At the r2SCAN+DMFT at 600 K with a fixed double counting level, tungsten manganese boride (W3Mn3B4) (Amm2) (double counting: fixed, kelvin: 600) shows a magnetic ions' share of the states at the poorer edge of the gap by DMFT, taken as 0 if there is no gap or a wide band sets it of 0.00 %. At the r2SCAN+DMFT at 600 K with J = 1 eV and a fixed double counting level, Mn4FeSi3 (P-31m) (j: 1.0, double counting: fixed, kelvin: 600) shows a magnetic ions' share of the states at the poorer edge of the gap by DMFT, taken as 0 if there is no gap or a wide band sets it of 0.00 %. At the r2SCAN+DMFT at 600 K with a fixed double counting level, the Fe-Co compound Fe4Co (I4/mmm) (double counting: fixed, kelvin: 600) shows a magnetic ions' share of the states at the poorer edge of the gap by DMFT, taken as 0 if there is no gap or a wide band sets it of 0.00 %. According to r2SCAN+DMFT at 600 K with a fixed double counting, the Mn-Fe-Al compound Mn4Fe3Al2 (P-1) (double counting: fixed, kelvin: 600) has a magnetic ions' share of the states at the poorer edge of the gap by DMFT, taken as 0 if there is no gap or a wide band sets it of 0.00 %. At the r2SCAN+DMFT at 600 K with a fixed double counting level, HfMn6Ge6 (P6/mmm) (double counting: fixed, kelvin: 600) shows a magnetic ions' share of the states at the poorer edge of the gap by DMFT, taken as 0 if there is no gap or a wide band sets it of 0.00 %. According to r2SCAN+DMFT at 600 K with a fixed double counting, manganese iron silicide (MnFe14Si) (Cmmm) (double counting: fixed, kelvin: 600) has a magnetic ions' share of the states at the poorer edge of the gap by DMFT, taken as 0 if there is no gap or a wide band sets it of 0.00 %. According to r2SCAN+DMFT at 1000 K with a fixed double counting, L12 MnNi3 (double counting: fixed, kelvin: 1000) has a magnetic ions' share of the states at the poorer edge of the gap by DMFT, taken as 0 if there is no gap or a wide band sets it of 0.00 %. At the r2SCAN+DMFT at 600 K level, Ba3CoNb2O9 (P-3m1) (double counting: following, kelvin: 600) shows a magnetic ions' share of the states at the poorer edge of the gap by DMFT, taken as 0 if there is no gap or a wide band sets it of 7 %. At the r2SCAN+DMFT at 600 K with no U on the anions level, Ni2SiO4 (Fd-3m) (double counting: following, kelvin: 600) shows a magnetic ions' share of the states at the poorer edge of the gap by DMFT, taken as 0 if there is no gap or a wide band sets it of 0.00 %. At the r2SCAN+DMFT at 600 K with a fixed double counting level, the Co-Ni compound Co3Ni2 (R-3m) (double counting: fixed, kelvin: 600) shows a magnetic ions' share of the states at the poorer edge of the gap by DMFT, taken as 0 if there is no gap or a wide band sets it of 0.00 %. At the r2SCAN+DMFT at 600 K level, spinel MnGa2O4 (double counting: following, kelvin: 600) shows a magnetic ions' share of the states at the poorer edge of the gap by DMFT, taken as 0 if there is no gap or a wide band sets it of 0.00 %. At the r2SCAN+DMFT at 600 K with a fixed double counting level, iron nickel silicide (FeNiSi) (Pnma) (double counting: fixed, kelvin: 600) shows a magnetic ions' share of the states at the poorer edge of the gap by DMFT, taken as 0 if there is no gap or a wide band sets it of 0.00 %.